Simulation summary

| Crystal | System | Method | Remark | ALD window upper limit (scan range 50–400 °C) [°C] |
|---|---|---|---|---|
| thermal ALD of platinum on a Pt(111) surface from Pt(CH₃)₂(cod) (cod = 1,5-cyclooctadiene) followed by O₂ and then NH₃ | doses: 10 Pa for 2 s then 100 Pa for 10 s then 100 Pa for 10 s, with 5 s purges, cod: 1,5-cyclooctadiene | a mean-field microkinetic model on optB88-vdW//rev-vdW-DF2 (worse than guessing on published processes) | this model missed its lab check; the precursor already loosens a ligand as it lands; the model has no sink for the precursor's carbon, so any that stays limits growth; no sign that the precursor is stable | 400 |